Calculations on NaMnH₃ (space group #221) (-0.75% biaxial strain in the (111) plane) with HSE06 (remark: not the ground state) yield a magnetization M of 0.00 Bohr magnetons per atom.

Calculations on Li₂FeO₃ (space group #12) (-2% biaxial strain in the (001) plane) with vdW-DF yield a magnetization M of 0.33 Bohr magnetons per atom.

Calculations on CsCrP₂Se₇ (space group #5) (-0.5% uniaxial strain along [100]) with PBE0 yield a magnetization M of 0.27 Bohr magnetons per atom.

Calculations on CuAuO₂ (space group #166) (at 4 GPa) with PBE yield a magnetization M of 0.28 Bohr magnetons per atom.